hexagonal Ga<sub>3</sub>RhLa<sub>3</sub>Ge<sub>2</sub> in P-62m, No. 189 by r2SCAN => R at λ = 450 nm 52 %, R at λ = 550 nm 53 %, R at λ = 633 nm 53 %, R at λ = 650 nm 52 %
monoclinic NpCsO<sub>4</sub> in P2<sub>1</sub>/c, No. 14 by r2SCAN => average Bader volume of Cs 34.1 Å3, average Bader volume of Np 13.8 Å3, average Bader volume of O 16.1 Å3
monoclinic PbPtS<sub>2</sub>O<sub>8</sub> in C2/m, No. 12 by r2SCAN => conduction-band effective mass along b 0.78 m_0, electron effective mass along the c axis 5.0 m_0
tetragonal AuY<sub>2</sub>Sb<sub>4</sub> in P-4m2, No. 115 by r2SCAN+rVV10 => calculated bandgap 0.0 eV
SrNiPuS3 in Cmcm by r2SCAN => avg. Bader charge (Sr) 1.54 e, avg. Bader charge (Ni) 0.31 e, avg. Bader charge (Pu) 1.77 e, avg. Bader charge (S) -1.21 e
monoclinic HgCu<sub>2</sub>F<sub>4</sub> in C2/c, No. 15 by r2SCAN => saturation magnetic polarisation J<sub>s</sub> 0.19 T, DOS spin polarization at E<sub>F</sub> -89 %
hexagonal NbPbS<sub>2</sub> in P6<sub>3</sub>/mmc, No. 194 by r2SCAN => average Bader volume of Pb 29.6 Å3, average Bader volume of Nb 13.2 Å3, average Bader volume of S 22.8 Å3
tetragonal CuRhBa<sub>2</sub>N in P4/mmm, No. 123 by r2SCAN+rVV10 => avg. Bader charge (Ba) 1.21 e, avg. Bader charge (Rh) -0.29 e, avg. Bader charge (Cu) -0.84 e, avg. Bader charge (N) -1.29 e